HSE06 on r2SCAN geometries predicts that Ti-doped 4H-SiC (P6₃mc, 3.0×10²¹ cm⁻³, 6.25% of Si sites substituted) (periodic array of neutral dopants, site beside 4 C (quasi-cubic), at the undoped r2SCAN lattice, site symmetry 3m, no spin-orbit coupling) (remark: not checked against measurements; another form is close in energy, and other methods may prefer it) has an EV(doped) − EV(undoped) with the host cores aligned of -0.143 eV, a spectral weight retained by the valence band edge of 86 %, a proportion of the VBM wavefunction residing on Ti of 1.0 %, a shift of the conduction band minimum on doping, referenced to the host atomic cores of -0.048 eV, a retained spectral weight at the conduction band minimum (CBM) of 85 % and a percentage contribution of titanium to the conduction band minimum (CBM) of 19 %.
LAK on r2SCAN geometries predicts that SiGe (F-43m) with Be on 6.25% of the Ge sites (1.5×10²¹ cm⁻³) (ordered alloy, periodic array of neutral dopants, at the undoped r2SCAN lattice, no spin-orbit coupling) (remark: not checked against measurements) has an EV(doped) − EV(undoped) with the host cores aligned of 0.303 eV, a spectral weight retained by the valence band edge of 94 %, a proportion of the VBM wavefunction residing on Be of 5.3 %, a shift of the conduction band minimum on doping, referenced to the host atomic cores of 0.173 eV, a retained spectral weight at the conduction band minimum (CBM) of 98 % and a percentage contribution of beryllium to the conduction band minimum (CBM) of 0.6 %.
TASK on r2SCAN geometries predicts that the F-43m ZnTe host with chlorine incorporated at 3.12% of the tellurium lattice positions (5.6×10²⁰ cm⁻³) (periodic array of neutral dopants, at the undoped r2SCAN+rVV10 lattice, no spin-orbit coupling) (remark: not checked against measurements) has an EV(doped) − EV(undoped) with the host cores aligned of -0.086 eV, a spectral weight retained by the valence band edge of 95 %, a proportion of the VBM wavefunction residing on Cl of 0.4 %, a shift of the conduction band minimum on doping, referenced to the host atomic cores of -0.361 eV, a retained spectral weight at the conduction band minimum (CBM) of 58 % and a percentage contribution of chlorine to the conduction band minimum (CBM) of 4.0 %.
r²SCAN gives BP (F-43m) with O on 3.12% of the P sites (1.3×10²¹ cm⁻³) (periodic array of neutral dopants, at the undoped r2SCAN lattice, site symmetry 3m, no spin-orbit coupling) (remark: not checked against measurements) an EV(doped) − EV(undoped) with the host cores aligned of -0.125 eV, a spectral weight retained by the valence band edge of 80 %, a proportion of the VBM wavefunction residing on O of 1.9 %, a spin splitting at the top of the valence band (E_minority − E_majority) of 0.054 eV, a shift of the conduction band minimum on doping, referenced to the host atomic cores of 0.064 eV and a retained spectral weight at the conduction band minimum (CBM) of 85 %.
HSE06 on r2SCAN geometries predicts that In2O3 (cubic, Ia-3) with a substitutional I content of 9.5×10²⁰/cm³ (2.08% of O lattice sites) (periodic array of neutral dopants, at the undoped r2SCAN lattice, no spin-orbit coupling) (remark: not checked against measurements) has an EV(doped) − EV(undoped) with the host cores aligned of -0.047 eV, a spectral weight retained by the valence band edge of 92 %, a proportion of the VBM wavefunction residing on I of 3.4 %, a shift of the conduction band minimum on doping, referenced to the host atomic cores of -0.077 eV, a retained spectral weight at the conduction band minimum (CBM) of 96 % and a percentage contribution of iodine to the conduction band minimum (CBM) of 1.5 %.
r²SCAN predicts that Si (Fd-3m) doped with 0.781 at.% substitutional Be (3.9×10²⁰ cm⁻³) (periodic array of neutral dopants, at the undoped r2SCAN lattice, no spin-orbit coupling) (remark: not checked against measurements) has an EV(doped) − EV(undoped) with the host cores aligned of 0.144 eV, a spectral weight retained by the valence band edge of 87 %, a proportion of the VBM wavefunction residing on Be of 4.5 %, a shift of the conduction band minimum on doping, referenced to the host atomic cores of 0.049 eV, a retained spectral weight at the conduction band minimum (CBM) of 99 % and a percentage contribution of beryllium to the conduction band minimum (CBM) of 0.2 %.
r²SCAN gives Al-doped MgZnO2 (Pmc2₁), 6.25% Al_Zn, 1.3×10²¹ cm⁻³ (ordered alloy, periodic array of neutral dopants, at the undoped r2SCAN lattice, no spin-orbit coupling) (remark: not checked against measurements) an EV(doped) − EV(undoped) with the host cores aligned of -0.035 eV, a spectral weight retained by the valence band edge of 88 %, a proportion of the VBM wavefunction residing on Al of 0.0 %, a shift of the conduction band minimum on doping, referenced to the host atomic cores of -0.055 eV, a retained spectral weight at the conduction band minimum (CBM) of 100 % and a percentage contribution of aluminum to the conduction band minimum (CBM) of 1.1 %.
TASK on r2SCAN geometries predicts that cubic ZnS (F-43m) with In on 3.12% of the Zn sites (8.0×10²⁰ cm⁻³) (periodic array of neutral dopants, at the undoped r2SCAN lattice, no spin-orbit coupling) (remark: not checked against measurements) has an EV(doped) − EV(undoped) with the host cores aligned of 0.003 eV, a spectral weight retained by the valence band edge of 98 %, a proportion of the VBM wavefunction residing on In of 0.4 % and a spin splitting at the top of the valence band (E_minority − E_majority) of 0.016 eV.
TASK on r2SCAN geometries gives the F-43m InSb host with germanium incorporated at 3.12% of the antimony lattice positions (4.5×10²⁰ cm⁻³) (periodic array of neutral dopants, at the undoped r2SCAN+rVV10 lattice, no spin-orbit coupling) (remark: not checked against measurements) an EV(doped) − EV(undoped) with the host cores aligned of 0.058 eV, a spectral weight retained by the valence band edge of 99 %, a proportion of the VBM wavefunction residing on Ge of 2.6 %, a shift of the conduction band minimum on doping, referenced to the host atomic cores of 0.026 eV, a retained spectral weight at the conduction band minimum (CBM) of 100 % and a percentage contribution of germanium to the conduction band minimum (CBM) of 1.9 %.
TASK on r2SCAN geometries gives InP (F-43m) with As on 3.12% of the P sites (6.1×10²⁰ cm⁻³) (periodic array of neutral dopants, at the undoped r2SCAN+rVV10 lattice, no spin-orbit coupling) (remark: not checked against measurements) an EV(doped) − EV(undoped) with the host cores aligned of 0.017 eV, a spectral weight retained by the valence band edge of 100 %, a proportion of the VBM wavefunction residing on As of 3.1 %, a shift of the conduction band minimum on doping, referenced to the host atomic cores of -0.003 eV, a retained spectral weight at the conduction band minimum (CBM) of 100 % and a percentage contribution of arsenic to the conduction band minimum (CBM) of 1.4 %.
HSE06 on r2SCAN geometries predicts that Zn2SnO4 (P4122) with Sb on 6.25% of the Zn sites (1.5×10²¹ cm⁻³) (periodic array of neutral dopants, site beside 4 O, at the undoped r2SCAN lattice, site symmetry 2, no spin-orbit coupling) (remark: not checked against measurements) has an EV(doped) − EV(undoped) with the host cores aligned of -0.061 eV, a spectral weight retained by the valence band edge of 95 %, a proportion of the VBM wavefunction residing on Sb of 0.1 %, a shift of the conduction band minimum on doping, referenced to the host atomic cores of 0.377 eV, a retained spectral weight at the conduction band minimum (CBM) of 66 % and a percentage contribution of antimony to the conduction band minimum (CBM) of 9.1 %.
HSE06 on r2SCAN geometries gives Ge (Fd-3m) doped with 1.56 at.% substitutional Be (6.8×10²⁰ cm⁻³) (periodic array of neutral dopants, at the undoped r2SCAN lattice, no spin-orbit coupling, conduction band edge taken at L) (remark: not checked against measurements) an EV(doped) − EV(undoped) with the host cores aligned of 0.180 eV, a spectral weight retained by the valence band edge of 97 %, a proportion of the VBM wavefunction residing on Be of 1.8 %, a shift of the conduction band minimum on doping, referenced to the host atomic cores of 0.089 eV, a retained spectral weight at the conduction band minimum (CBM) of 96 % and a percentage contribution of beryllium to the conduction band minimum (CBM) of 0.5 %.
TASK on r2SCAN geometries gives 4H-SiC (P63mc) with O on 2.78% of the Si sites (1.3×10²¹ cm⁻³) (periodic array of neutral dopants, site beside 4 C (hexagonal), at the undoped r2SCAN lattice, site symmetry m, no spin-orbit coupling) (remark: not checked against measurements; another form is close in energy, and other methods may prefer it) an EV(doped) − EV(undoped) with the host cores aligned of 0.075 eV, a spectral weight retained by the valence band edge of 80 %, a proportion of the VBM wavefunction residing on O of 7.3 %, a spin splitting at the top of the valence band (E_minority − E_majority) of 0.063 eV, a shift of the conduction band minimum on doping, referenced to the host atomic cores of 0.176 eV and a retained spectral weight at the conduction band minimum (CBM) of 87 %.
TASK on r2SCAN+rVV10 geometries predicts that 2H-stacked MoSe2 (P63/mmc) in which chlorine substitutes for 1% of the selenium atoms (impurity density 3.2×10²⁰ cm⁻³) (bulk layered crystal, periodic array of neutral dopants, at the undoped r2SCAN+rVV10 lattice, site symmetry 3m, no spin-orbit coupling) (remark: not checked against measurements; another form is close in energy, and other methods may prefer it; its carriers are neither clearly free nor bound) has an EV(doped) − EV(undoped) with the host cores aligned of -0.011 eV, a spectral weight retained by the valence band edge of 99 %, a proportion of the VBM wavefunction residing on Cl of 0.1 % and a spin splitting at the top of the valence band (E_minority − E_majority) of 0.018 eV.
LAK on r2SCAN geometries predicts that the F-43m InSb host with bismuth incorporated at 1.56% of the antimony lattice positions (2.3×10²⁰ cm⁻³) (periodic array of neutral dopants, at the undoped r2SCAN+rVV10 lattice, no spin-orbit coupling) (remark: not checked against measurements) has an EV(doped) − EV(undoped) with the host cores aligned of 0.010 eV, a spectral weight retained by the valence band edge of 100 %, a proportion of the VBM wavefunction residing on Bi of 1.5 %, a shift of the conduction band minimum on doping, referenced to the host atomic cores of -0.015 eV, a retained spectral weight at the conduction band minimum (CBM) of 100 % and a percentage contribution of bismuth to the conduction band minimum (CBM) of 0.8 %.
r²SCAN predicts that MgZnO2 (Pmc21) with Sb on 6.25% of the Mg sites (1.3×10²¹ cm⁻³) (ordered alloy, periodic array of neutral dopants, at the undoped r2SCAN lattice, site symmetry m, no spin-orbit coupling) (remark: not checked against measurements; another form is close in energy, and other methods may prefer it) has an EV(doped) − EV(undoped) with the host cores aligned of -0.035 eV, a spectral weight retained by the valence band edge of 87 %, a proportion of the VBM wavefunction residing on Sb of 0.1 %, a shift of the conduction band minimum on doping, referenced to the host atomic cores of 0.293 eV, a retained spectral weight at the conduction band minimum (CBM) of 79 % and a percentage contribution of antimony to the conduction band minimum (CBM) of 9.4 %.
TASK on r2SCAN geometries gives rutile GeO2 (P42/mnm) doped with Cl on 1.04% of the O sites (7.5×10²⁰ cm⁻³) (periodic array of neutral dopants, at the undoped r2SCAN lattice, no spin-orbit coupling) (remark: not checked against measurements) an EV(doped) − EV(undoped) with the host cores aligned of -0.015 eV, a spectral weight retained by the valence band edge of 98 %, a proportion of the VBM wavefunction residing on Cl of 0.7 %, a shift of the conduction band minimum on doping, referenced to the host atomic cores of -0.036 eV, a retained spectral weight at the conduction band minimum (CBM) of 98 % and a percentage contribution of chlorine to the conduction band minimum (CBM) of 0.8 %.
HSE06 on r2SCAN+rVV10 geometries gives γ-InSe:Cl (R3m) with 3.12% of Se replaced by Cl (5.3 × 10^20 cm^-3) (bulk layered crystal, periodic array of neutral dopants, site beside 3 In (in its layer's upper half, along z), at the undoped r2SCAN+rVV10 lattice, no spin-orbit coupling) (remark: not checked against measurements) an EV(doped) − EV(undoped) with the host cores aligned of -0.061 eV, a spectral weight retained by the valence band edge of 97 %, a proportion of the VBM wavefunction residing on Cl of 0.6 %, a shift of the conduction band minimum on doping, referenced to the host atomic cores of -0.107 eV, a retained spectral weight at the conduction band minimum (CBM) of 97 % and a percentage contribution of chlorine to the conduction band minimum (CBM) of 1.6 %.
LAK on r2SCAN geometries gives the F-43m CdTe host with arsenic incorporated at 3.12% of the tellurium lattice positions (4.5×10²⁰ cm⁻³) (periodic array of neutral dopants, at the undoped r2SCAN+rVV10 lattice, no spin-orbit coupling) (remark: not checked against measurements) an EV(doped) − EV(undoped) with the host cores aligned of 0.079 eV, a spectral weight retained by the valence band edge of 94 %, a proportion of the VBM wavefunction residing on As of 5.6 %, a shift of the conduction band minimum on doping, referenced to the host atomic cores of 0.020 eV, a retained spectral weight at the conduction band minimum (CBM) of 100 % and a percentage contribution of arsenic to the conduction band minimum (CBM) of 1.5 %.
HSE06 on r2SCAN+rVV10 geometries predicts that hexagonal MoTe2 (2H, P63/mmc) with 6.25% N occupancy of the Te site (1.6×10²¹ N atoms/cm³) (bulk layered crystal, periodic array of neutral dopants, at the undoped r2SCAN+rVV10 lattice, no spin-orbit coupling) (remark: not checked against measurements) has an EV(doped) − EV(undoped) with the host cores aligned of -0.334 eV, a spectral weight retained by the valence band edge of 64 %, a proportion of the VBM wavefunction residing on N of 1.7 %, a shift of the conduction band minimum on doping, referenced to the host atomic cores of 0.195 eV, a retained spectral weight at the conduction band minimum (CBM) of 74 % and a percentage contribution of nitrogen to the conduction band minimum (CBM) of 0.4 %.
r²SCAN predicts that In2O3 (cubic, Ia-3) with a substitutional Pb content of 9.5×10²⁰/cm³ (3.12% of In lattice sites) (periodic array of neutral dopants, site beside 6 O, at the undoped r2SCAN lattice, site symmetry 2, no spin-orbit coupling) (remark: not checked against measurements; another form is close in energy, and other methods may prefer it; its carriers are neither clearly free nor bound) has an EV(doped) − EV(undoped) with the host cores aligned of -0.031 eV, a spectral weight retained by the valence band edge of 99 %, a proportion of the VBM wavefunction residing on Pb of 0.1 %, a spin splitting at the top of the valence band (E_minority − E_majority) of 0.003 eV, a shift of the conduction band minimum on doping, referenced to the host atomic cores of -0.276 eV and a retained spectral weight at the conduction band minimum (CBM) of 87 %.
r²SCAN predicts that SnO2 (space group P42/mnm) with 1.04% of the O atoms replaced by Br (5.7×10²⁰ cm⁻³) (periodic array of neutral dopants, at the undoped r2SCAN lattice, site symmetry mm2, no spin-orbit coupling) (remark: not checked against measurements; another form is close in energy, and other methods may prefer it) has an EV(doped) − EV(undoped) with the host cores aligned of -0.004 eV, a spectral weight retained by the valence band edge of 96 %, a proportion of the VBM wavefunction residing on Br of 1.4 %, a shift of the conduction band minimum on doping, referenced to the host atomic cores of -0.018 eV, a retained spectral weight at the conduction band minimum (CBM) of 99 % and a percentage contribution of bromine to the conduction band minimum (CBM) of 0.6 %.
LAK on r2SCAN geometries gives the F-43m ZnTe host with arsenic incorporated at 1.56% of the tellurium lattice positions (2.8×10²⁰ cm⁻³) (periodic array of neutral dopants, at the undoped r2SCAN+rVV10 lattice, no spin-orbit coupling) (remark: not checked against measurements) an EV(doped) − EV(undoped) with the host cores aligned of 0.050 eV, a spectral weight retained by the valence band edge of 95 %, a proportion of the VBM wavefunction residing on As of 3.2 %, a shift of the conduction band minimum on doping, referenced to the host atomic cores of 0.009 eV, a retained spectral weight at the conduction band minimum (CBM) of 100 % and a percentage contribution of arsenic to the conduction band minimum (CBM) of 0.8 %.
LAK on r2SCAN geometries gives diamond (Fd-3m) with Sn_C defects at a concentration of 1.4×10²¹ cm⁻³ (site fraction 0.781%) (periodic array of neutral dopants, at the undoped r2SCAN lattice, no spin-orbit coupling) (remark: not checked against measurements) an EV(doped) − EV(undoped) with the host cores aligned of 0.471 eV, a spectral weight retained by the valence band edge of 55 %, a proportion of the VBM wavefunction residing on Sn of 16 %, a shift of the conduction band minimum on doping, referenced to the host atomic cores of -0.013 eV, a retained spectral weight at the conduction band minimum (CBM) of 95 % and a percentage contribution of tin to the conduction band minimum (CBM) of 2.8 %.